Computed values

Hf2FePtBi2 [I-42d]
functional: HSE
theoretical E_g: 0.71 eV

Fr₄Ca₃Cl₁₀ [I4/mmm]
functional: HSE
theoretical E_g: 6.33 eV

C5H8BF3N2 [P21/m]
functional: r2SCAN+rVV10
theoretical E_g: 4.28 eV

Li₄Sc₃TaS₈ [R-3m]
functional: HSE
theoretical E_g: 0.00 eV

C₂₀H₂₂N₂O [P1]
functional: HSE
theoretical E_g: 4.31 eV

Ba₅Ga₆ [P6₃/mcm]
functional: HSE
theoretical E_g: 0.00 eV

In₂AlF₉ [P321]
functional: HSE
theoretical E_g: 6.99 eV

half-Heusler TiNiSi
functional: HSE
theoretical E_g: 1.03 eV

Na₂ErSbTe₄ [P2/m]
functional: HSE
remark: 4f levels left out
theoretical E_g: 1.41 eV

Li₅NBr₂ [Immm]
functional: HSE
theoretical E_g: 3.33 eV

CaFeN₃ [Cmcm]
functional: r²SCAN
theoretical E_g: 0.00 eV

K2EuTa2O7 [I4/mmm]
functional: HSE
theoretical E_g: 0.66 eV

Cd₂FeI₆ [C2/m]
functional: HSE
theoretical E_g: 2.93 eV

Ce₄AmO₉ [Imm2]
functional: r2SCAN+U
theoretical E_g: 0.00 eV

CaSn(AsO₄)₂ [C2/m]
functional: HSE
theoretical E_g: 4.31 eV

MgRh₂Ge₂ [I4/mmm]
functional: HSE
theoretical E_g: 0.00 eV

Ru₄RhGa₅ [P4/mmm]
functional: r²SCAN
theoretical E_g: 0.00 eV

Na₃Cr₃SiS₈ [R-3m]
functional: r²SCAN
theoretical E_g: 1.66 eV

thorium sesquiselenide (Th₂Se₃) [Pnma]
functional: HSE
theoretical E_g: 0.00 eV

Co₈Rh [I4/mmm]
functional: r²SCAN
theoretical E_g: 0.00 eV

Na₃Li₂SbO₅ [C2/m]
functional: HSE
theoretical E_g: 4.02 eV

RhCu₂Au [P4/mmm]
functional: HSE
theoretical E_g: 0.00 eV

Be₂Ge₂As₃P [C2]
functional: HSE
theoretical E_g: 1.33 eV

C₁₁H₁₂N₆O₃ [Cc]
functional: r2SCAN+rVV10
theoretical E_g: 3.39 eV